{"formula": "MgZn2N2 (magnesium zinc nitride)", "sg": "C2/m, monoclinic", "xc": "HSE06 hybrid DFT", "E_f [eV/atom]": -0.22}
{"formula": "Ag2 Fe1 O12 P3 Zn2", "sg": "Cc, monoclinic", "xc": "DFT (PBEsol)", "magnetic moment per atom [μ_B/atom]": 0.00}